According to r²SCAN+rVV10, the reaction Ge-Se + H2O → Ge-OH + H-Se of one molecule with one Ge-Se bond in GeSe2 (amorphous) (transition structure for scission of a representative 2.36 Å bond in a 95° Ge–Se–Ge bridge, target Ge bound to 4 Se, departing Se to 2 Ge) (remark: a learned potential made the glass; a higher saddle may lie on the way) has a Bader effective charge of the Ge being attacked of 1.25 e, a Bader charge on the leaving Se atom of -0.57 e, a Bader charge on the O atom of the molecule of -1.21 e and a Bader effective charge of the H atom that undergoes transfer of 0.42 e.
According to r²SCAN+rVV10, the reaction Ge-Ge + H2S → Ge-SH + H-Ge of one molecule with one Ge-Ge bond in amorphous GeSe (at one 2.5 Å bond picked for a low product and as typical, with the attacked Ge bonded to 3 Se and 1 Ge, and the leaving Ge to 4 Ge at angles of 82°, 107° and 112° to the bond, before the molecule comes) (remark: a learned potential made the glass) has a Bader effective charge of the Ge being attacked of 0.71 e and a Bader charge on the leaving Ge atom of 0.08 e.